Simulation summary

- V5MnFe4 in P4/mmm: DFT (r2SCAN) (remark: doubtful; without LO-TO splitting) maximum zone-center phonon frequency (no LO-TO splitting) 296 cm-1
- Au3Sn3Bi in R-3: SevenNet-l3i5 (machine-learned potential) (remark: doubtful: it relaxed to a cell whose proportions differ from the given one's by over 8%; without LO-TO splitting) maximum zone-center phonon frequency (no LO-TO splitting) 141 cm-1
- Fe2Pd5 in C2/c: DFT (PBEsol) (remark: without LO-TO splitting) maximum zone-center phonon frequency (no LO-TO splitting) 239 cm-1
- MnCo4Ga5 in P4/mmm: DFT (r2SCAN) (remark: doubtful; without LO-TO splitting) maximum zone-center phonon frequency (no LO-TO splitting) 257 cm-1
- CdHg2Zn2Se5 in I-4m2: Stillinger-Weber (force field) (remark: without LO-TO splitting) maximum zone-center phonon frequency (no LO-TO splitting) 318 cm-1
- YSc4 in I4/mmm: PET-OMAD-S (machine-learned potential) (remark: without LO-TO splitting) maximum zone-center phonon frequency (no LO-TO splitting) 191 cm-1
- RhPd2Cu5 in I4/mmm: DFT (PBEsol) (remark: without LO-TO splitting) maximum zone-center phonon frequency (no LO-TO splitting) 253 cm-1
- Ta2AgAl3 in P6_3/mmc: SevenNet-0 (machine-learned potential) (remark: without LO-TO splitting) maximum zone-center phonon frequency (no LO-TO splitting) 510 cm-1
- SrPtIn in P-62m: SevenNet-0 (machine-learned potential) (remark: without LO-TO splitting) maximum zone-center phonon frequency (no LO-TO splitting) 124 cm-1
- CsInBr3 in R-3: DFT (PBEsol) (remark: without LO-TO splitting) maximum zone-center phonon frequency (no LO-TO splitting) 156 cm-1
- CaIr2Zn4 in I4/mmm: DFT (PBEsol) (remark: without LO-TO splitting) maximum zone-center phonon frequency (no LO-TO splitting) 272 cm-1
- Co2NiAg in I4/mmm: EAM (force field) (remark: without LO-TO splitting) maximum zone-center phonon frequency (no LO-TO splitting) 259 cm-1
- MgNiSi in P4/nmm: WC (remark: without LO-TO splitting) maximum zone-center phonon frequency (no LO-TO splitting) 360 cm-1
- FePt2Au in R-3m: DFT (PBEsol) (remark: without LO-TO splitting) maximum zone-center phonon frequency (no LO-TO splitting) 282 cm-1
- Fe3Pt2Ni5 in P4/mmm: DFT (PBEsol) (remark: without LO-TO splitting) maximum zone-center phonon frequency (no LO-TO splitting) 288 cm-1
- Ba2Rh2Zn in R-3m: MACE-MPA-0 (machine-learned potential) (remark: without LO-TO splitting) maximum zone-center phonon frequency (no LO-TO splitting) 204 cm-1